Calculated properties

Within HSE06, monoclinic C3N (space group C2/m, #12) is found to have a computed band gap of 0.30 eV.